r2SCAN with HSE06 band edges predicts that an Y vacancy defect in T-yttrium tantalate (I4$_{1}$/a) (in the growth regime where the defect forms most readily) (remark: further charges may be stable) has a formation energy with Fermi level at valence band top (charge -3) of 9.99 eV.